{"compound": "cadmium stannate (Cd2SnO4)", "system": "(010)-cut slab, thickness ≈ 10 Å, Ge substituted for the outermost Cd", "method": "PBE", "CBM depth below vacuum [eV]": 4.4}